First-principles data

Task: estimate the Eliashberg theory (on r²SCAN's linear response, with PBEsol's spin-orbit correction) result for Nb7HTe2 (space group Imm2, no. 44) (spin-orbit: if heavy).
Answer: coherence length without defects in r2SCAN, with any correction for spin-orbit coupling 100 nm, product of λ and the phonons' mean square energy in r2SCAN, with any correction for spin-orbit coupling 358 meV² and thermodynamic critical field at 0 K 33 mT

Q: What does Eliashberg theory (on r²SCAN's linear response, with PBEsol's spin-orbit correction) give for KPtSi2P (space group I4mm) (spin-orbit: if heavy)?
A: The coherence length without defects in r2SCAN, with any correction for spin-orbit coupling is 50 nm, the spread of the superconducting gap over the Fermi surface in r2SCAN, with any correction for spin-orbit coupling is 30 % and the product of λ and the phonons' mean square energy in r2SCAN, with any correction for spin-orbit coupling is 423 meV².

Task: estimate the Eliashberg theory (on r²SCAN's linear response, with PBEsol's spin-orbit correction) result for TiTe3 (space group P21/m, no. 11) (spin-orbit: if heavy).
Answer: coherence length without defects in r2SCAN, with any correction for spin-orbit coupling 263 nm and product of λ and the phonons' mean square energy in r2SCAN, with any correction for spin-orbit coupling 114 meV²

Q: What does Eliashberg theory (on r²SCAN's linear response, with PBEsol's spin-orbit correction) give for Li2IrSi3 (space group P63/mmc, no. 194)?
A: The coherence length without defects in r2SCAN, with any correction for spin-orbit coupling is 222 nm, the product of λ and the phonons' mean square energy in r2SCAN, with any correction for spin-orbit coupling is 492 meV² and the logarithmic mean energy of the phonons that couple in r2SCAN, with any correction for spin-orbit coupling is 24.5 meV.

Q: What does Eliashberg theory (on r²SCAN's linear response, with PBEsol's spin-orbit correction) give for Au4Be3 (space group I4/mmm) (spin-orbit: if heavy)?
A: The coherence length without defects in r2SCAN, with any correction for spin-orbit coupling is 401 nm, the spread of the superconducting gap over the Fermi surface in r2SCAN, with any correction for spin-orbit coupling is 34 % and the product of λ and the phonons' mean square energy in r2SCAN, with any correction for spin-orbit coupling is 300 meV².

Q: What does Eliashberg theory (on r²SCAN's linear response, with PBEsol's spin-orbit correction) give for Ti4TaN5 (space group I4/m, no. 87) (spin-orbit: if heavy)?
A: The coherence length without defects in r2SCAN, with any correction for spin-orbit coupling is 30 nm, the spread of the superconducting gap over the Fermi surface in r2SCAN, with any correction for spin-orbit coupling is 34 % and the product of λ and the phonons' mean square energy in r2SCAN, with any correction for spin-orbit coupling is 1186 meV².

Q: What does Eliashberg theory (on r²SCAN's linear response, with PBEsol's spin-orbit correction) give for Ti2WC3 (space group P-3m1, no. 164) (spin-orbit: if heavy)?
A: The coherence length without defects in r2SCAN, with any correction for spin-orbit coupling is 36 nm, the spread of the superconducting gap over the Fermi surface in r2SCAN, with any correction for spin-orbit coupling is 60 % and the product of λ and the phonons' mean square energy in r2SCAN, with any correction for spin-orbit coupling is 1191 meV².

Q: What does Eliashberg theory (on r²SCAN's linear response, with PBEsol's spin-orbit correction) give for RhBi2 (space group Fm-3m, no. 225) (spin-orbit: if heavy)?
A: The coherence length without defects in r2SCAN, with any correction for spin-orbit coupling is 131 nm and the product of λ and the phonons' mean square energy in r2SCAN, with any correction for spin-orbit coupling is 94 meV².

Task: estimate the Eliashberg theory (on r²SCAN's linear response, with PBEsol's spin-orbit correction) result for Au2Be (space group I4/mmm, no. 139) (spin-orbit: if heavy).
Answer: coherence length without defects in r2SCAN, with any correction for spin-orbit coupling 981 nm and product of λ and the phonons' mean square energy in r2SCAN, with any correction for spin-orbit coupling 221 meV²

Task: estimate the Eliashberg theory (on r²SCAN's linear response, with PBEsol's spin-orbit correction) result for HfNb2Cu (space group P4/nmm, no. 129) (spin-orbit: if heavy).
Answer: coherence length without defects in r2SCAN, with any correction for spin-orbit coupling 16 nm, spread of the superconducting gap over the Fermi surface in r2SCAN, with any correction for spin-orbit coupling 47 % and product of λ and the phonons' mean square energy in r2SCAN, with any correction for spin-orbit coupling 305 meV²

Task: estimate the Eliashberg theory (on r²SCAN's linear response, with PBEsol's spin-orbit correction) result for ScHfN2 (space group P4/nmm, no. 129) (spin-orbit: if heavy).
Answer: coherence length without defects in r2SCAN, with any correction for spin-orbit coupling 513 nm, spread of the superconducting gap over the Fermi surface in r2SCAN, with any correction for spin-orbit coupling 119 % and product of λ and the phonons' mean square energy in r2SCAN, with any correction for spin-orbit coupling 954 meV²

Task: estimate the Eliashberg theory (on r²SCAN's linear response, with PBEsol's spin-orbit correction) result for Nb6IrSi (space group P-4m2) (spin-orbit: if heavy).
Answer: coherence length without defects in r2SCAN, with any correction for spin-orbit coupling 35 nm, spread of the superconducting gap over the Fermi surface in r2SCAN, with any correction for spin-orbit coupling 34 % and product of λ and the phonons' mean square energy in r2SCAN, with any correction for spin-orbit coupling 313 meV²

Q: What does Eliashberg theory (on r²SCAN's linear response, with PBEsol's spin-orbit correction) give for LuZrHgIn5 (space group P4/mmm, no. 123) (spin-orbit: if heavy)?
A: The coherence length without defects in r2SCAN, with any correction for spin-orbit coupling is 683 nm and the product of λ and the phonons' mean square energy is 75 meV².

Task: estimate the Eliashberg theory (on r²SCAN's linear response, with PBEsol's spin-orbit correction) result for Y2Re3Ru (space group P63/mmc, no. 194) (spin-orbit: if heavy).
Answer: coherence length without defects in r2SCAN, with any correction for spin-orbit coupling 57 nm, spread of the superconducting gap over the Fermi surface in r2SCAN, with any correction for spin-orbit coupling 32 % and product of λ and the phonons' mean square energy in r2SCAN, with any correction for spin-orbit coupling 180 meV²

Task: estimate the Eliashberg theory (on r²SCAN's linear response, with PBEsol's spin-orbit correction) result for HfNbCN (space group P4/mmm, no. 123) (spin-orbit: if heavy).
Answer: coherence length without defects in r2SCAN, with any correction for spin-orbit coupling 36 nm, spread of the superconducting gap over the Fermi surface in r2SCAN, with any correction for spin-orbit coupling 35 % and product of λ and the phonons' mean square energy in r2SCAN, with any correction for spin-orbit coupling 1322 meV²

Task: estimate the Eliashberg theory (on r²SCAN's linear response, with PBEsol's spin-orbit correction) result for rock-salt ThC (spin-orbit: if heavy).
Answer: coherence length without defects in r2SCAN, with any correction for spin-orbit coupling 16 nm, spread of the superconducting gap over the Fermi surface in r2SCAN, with any correction for spin-orbit coupling 77 % and product of λ and the phonons' mean square energy in r2SCAN, with any correction for spin-orbit coupling 789 meV²

Task: estimate the Eliashberg theory (on r²SCAN's linear response, with PBEsol's spin-orbit correction) result for HfNb4N (space group I4/mmm, no. 139) (spin-orbit: if heavy).
Answer: coherence length without defects in r2SCAN, with any correction for spin-orbit coupling 79 nm, spread of the superconducting gap over the Fermi surface in r2SCAN, with any correction for spin-orbit coupling 42 % and product of λ and the phonons' mean square energy in r2SCAN, with any correction for spin-orbit coupling 309 meV²

Q: What does Eliashberg theory (on r²SCAN's linear response, with PBEsol's spin-orbit correction) give for Ta3SiC (space group Cmcm, no. 63)?
A: The coherence length without defects in r2SCAN, with any correction for spin-orbit coupling is 163 nm, the product of λ and the phonons' mean square energy in r2SCAN, with any correction for spin-orbit coupling is 605 meV² and the logarithmic mean energy of the phonons that couple in r2SCAN, with any correction for spin-orbit coupling is 20.2 meV.

Task: estimate the Eliashberg theory (on r²SCAN's linear response, with PBEsol's spin-orbit correction) result for CoMoTe4 (space group P3m1) (spin-orbit: if heavy).
Answer: coherence length without defects in r2SCAN, with any correction for spin-orbit coupling 91 nm, spread of the superconducting gap over the Fermi surface in r2SCAN, with any correction for spin-orbit coupling 4 % and product of λ and the phonons' mean square energy in r2SCAN, with any correction for spin-orbit coupling 133 meV²

Q: What does Eliashberg theory (on r²SCAN's linear response, with PBEsol's spin-orbit correction) give for Y2Ir3Si (space group R-3m, no. 166) (spin-orbit: if heavy)?
A: The coherence length without defects in r2SCAN, with any correction for spin-orbit coupling is 87 nm, the spread of the superconducting gap over the Fermi surface in r2SCAN, with any correction for spin-orbit coupling is 34 %, the product of λ and the phonons' mean square energy in r2SCAN, with any correction for spin-orbit coupling is 197 meV² and the thermodynamic critical field at 0 K is 44 mT.

Task: estimate the Eliashberg theory (on r²SCAN's linear response, with PBEsol's spin-orbit correction) result for Pd2AuBe3 (space group P-3m1, no. 164) (spin-orbit: if heavy).
Answer: coherence length without defects in r2SCAN, with any correction for spin-orbit coupling 348 nm, spread of the superconducting gap over the Fermi surface in r2SCAN, with any correction for spin-orbit coupling 32 % and product of λ and the phonons' mean square energy in r2SCAN, with any correction for spin-orbit coupling 346 meV²

Task: estimate the Eliashberg theory (on r²SCAN's linear response, with PBEsol's spin-orbit correction) result for Ta2MoTcNi2B4 (space group Pmm2, no. 25) (spin-orbit: if heavy).
Answer: coherence length without defects in r2SCAN, with any correction for spin-orbit coupling 1057 nm and product of λ and the phonons' mean square energy in r2SCAN, with any correction for spin-orbit coupling 533 meV²

Task: estimate the Eliashberg theory (on r²SCAN's linear response, with PBEsol's spin-orbit correction) result for Nb2Pb2Te (space group P4/nmm) (spin-orbit: if heavy).
Answer: coherence length without defects in r2SCAN, with any correction for spin-orbit coupling 69 nm, product of λ and the phonons' mean square energy in r2SCAN, with any correction for spin-orbit coupling 156 meV² and thermodynamic critical field at 0 K 42 mT

Task: estimate the Eliashberg theory (on r²SCAN's linear response, with PBEsol's spin-orbit correction) result for NiAs-type PtSb (spin-orbit: if heavy).
Answer: coherence length without defects in r2SCAN, with any correction for spin-orbit coupling 313 nm, spread of the superconducting gap over the Fermi surface in r2SCAN, with any correction for spin-orbit coupling 78 % and product of λ and the phonons' mean square energy in r2SCAN, with any correction for spin-orbit coupling 70 meV²